First-principles data

compound & space group & case & theory & remark & result \\
\hline
monoclinic ZrSSe & Pm & point defect Ta$_{Zr}$ (next to 4 S and 2 Se), 1 in 8 & rev-vdW-DF2 & doubtful: the moment doesn't fit the electron count, so bands are partly filled on this k-mesh & theoretical gap between filled and empty levels 0.000 eV \\
trigonal YSc$_{2}$Al$_{3}$N$_{6}$ & P-3m1 & point defect Cd$_{Sc}$, 1 in 8 & GGA-PBEsol & - & theoretical gap between filled and empty levels 0.000 eV \\
monoclinic SnGe$_{2}$Si$_{4}$ & Cm & point defect Ga$_{Sn}$ (next to 4 Si), 1 in 6 & r²SCAN & - & theoretical gap between filled and empty levels 0.000 eV \\
monoclinic K$_{2}$H$_{2}$MnOF$_{5}$ & P2$_{1}$/m & point defect S$_{O}$, 1 in 4 & vdW-DF2 & not the ground state & theoretical gap between filled and empty levels 0.260 eV \\
tetragonal MoSn$_{2}$O$_{6}$ & P4$_{2}$/mnm & - & HSE12s & - & theoretical gap between filled and empty levels 2.030 eV; largest spin moment on one atom 1.292 μB \\
monoclinic Ba$_{2}$ZnO$_{3}$ & C2/c & point defect Sb$_{Zn}$, 1 in 4 & HSE06 & doubtful: a missing or small moment may come from starting with too little spin, or none & theoretical gap between filled and empty levels 0.000 eV \\
rhombohedral CaNi$_{4}$O$_{8}$ & R-3m & point defect Fe$_{Ni}$ (site 1 of 2), 1 in 8 & r2SCAN+rVV10 & - & theoretical gap between filled and empty levels 0.000 eV \\
rhombohedral Hg$_{2}$SeTe & R3m & - & HSE06 & - & theoretical gap between filled and empty levels 0.000 eV \\
Sc2VO5 & I-4 & - & PBE0 & - & theoretical gap between filled and empty levels 1.136 eV; largest spin moment on one atom 1.023 μB \\
monoclinic LaTaN$_{2}$O & P2$_{1}$/m & point defect C$_{N}$ (4-fold site), 1 in 12 & r2SCAN+D3(BJ) & - & theoretical gap between filled and empty levels 0.954 eV \\
triclinic Ga$_{3}$AlAs$_{2}$Sb$_{2}$ & P1 & point defect Sn$_{Ga}$ (site 2 of 3), 1 in 12 & HSE06 & - & theoretical gap between filled and empty levels 0.000 eV \\
Mn2V2O7 & P-1 & neutral O vacancy (4-fold site), 66-atom cell & HSE06 & - & theoretical gap between filled and empty levels 0.724 eV; net spin moment of the cell 62 μB; largest spin moment on one atom 4.300 μB \\
hexagonal YZn$_{3}$N$_{3}$ & P6$_{3}$/mmc & point defect Si$_{N}$ (6-fold site), 16.7% Si & HSE12s & - & theoretical gap between filled and empty levels 0.000 eV \\
YTlGeBr6 & P312 & neutral Tl interstitial, 27-atom cell & optB86b-vdW & doubtful & theoretical gap between filled and empty levels 0.149 eV \\
monoclinic Si$_{3}$Ge$_{2}$Sn & Cm & point defect Mg$_{Sn}$ (next to 4 Ge), 1 in 6 & HSE06 & - & theoretical gap between filled and empty levels 0.000 eV \\
monoclinic Sn$_{3}$Ge$_{13}$ & Cm & - & HSE06 & - & theoretical gap between filled and empty levels 0.019 eV \\
monoclinic Ga$_{3}$Al$_{3}$AsSb$_{5}$ & Pm & point defect Sn$_{Ga}$ (site 1 of 3), 1 in 6 & GGA-PBEsol & - & theoretical gap between filled and empty levels 0.000 eV \\
trigonal TiIrP & P31m & point defect Te$_{P}$ (9-fold site), 1 in 9 & HSE06 & - & theoretical gap between filled and empty levels 0.000 eV \\
HfSe3 & P21/m & Ni substituting for Se (site 1 of 3), 1 in 24 & BEEF-vdW & - & theoretical gap between filled and empty levels 0.100 eV \\
monoclinic Pb$_{7}$S$_{4}$Se$_{3}$ & Cm & point defect Sb$_{Pb}$ (site 7 of 7), 1 in 21 & GGA-PBEsol & - & theoretical gap between filled and empty levels 0.000 eV; theoretical widest gap near the Fermi level 0.406 eV \\
orthorhombic In$_{4}$PAsSb$_{2}$ & Amm2 & - & HSE06 & - & theoretical gap between filled and empty levels 0.196 eV \\
tetragonal Ga$_{2}$Se$_{2}$Te & I4$_{1}$md & point defect Sn$_{Ga}$, 1 in 16 & LDA & - & theoretical gap between filled and empty levels 0.000 eV \\
Hf3Se2 & - & sheet & HSEsol & - & theoretical gap between filled and empty levels 0.000 eV \\
hexagonal YZn$_{3}$P$_{3}$ & P6$_{3}$/mmc & neutral point defect Va$_{Zn}$ (4-fold site), 42-atom cell & GGA-PBEsol & - & theoretical gap between filled and empty levels 0.000 eV \\
rhombohedral BaB$_{2}$VO$_{6}$ & R-3 & point defect Al$_{B}$, 1 in 8 & HSE06 & - & theoretical gap between filled and empty levels 2.454 eV; net spin moment of the cell 4 μB; largest spin moment on one atom 1.004 μB \\
tetragonal Ba$_{5}$Bi$_{2}$O$_{2}$ & P4/mmm & point defect Sn$_{Bi}$ (12-fold site), 1 in 8 & vdW-DF-C09 & - & theoretical gap between filled and empty levels 0.000 eV \\
CuCo2As2O8 & P-1 & Ge substituting for As, 1 in 8 & HSE06 & - & theoretical gap between filled and empty levels 1.105 eV; net spin moment of the cell 29 μB; largest spin moment on one atom 3.081 μB \\
rhombohedral Sb$_{4}$Te$_{2}$S & R-3m & neutral point defect Sb$_{Te}$, 28-atom cell & HSE06+D3(BJ) & - & theoretical gap between filled and empty levels 0.000 eV \\
monoclinic In$_{6}$AsSb$_{5}$ & C2 & point defect Si$_{As}$, 1 in 4 & r2SCAN+rVV10 & - & theoretical gap between filled and empty levels 0.000 eV \\
monoclinic InGa$_{2}$Al$_{2}$Sb$_{5}$ & Cm & point defect Si$_{Ga}$ (site 1 of 2), 1 in 6 & rev-vdW-DF2 & - & theoretical gap between filled and empty levels 0.000 eV \\
rhombohedral MgZnGa$_{4}$O$_{8}$ & R3m & neutral point defect Va$_{Ga}$ (6-fold site), 56-atom cell & HSE06 & doubtful & theoretical gap between filled and empty levels 0.669 eV \\
Ga4As3Bi & C2 & Al substituting for Ga (next to 2 As and 2 Bi), 1 in 24 & r²SCAN & - & theoretical gap between filled and empty levels 0.000 eV \\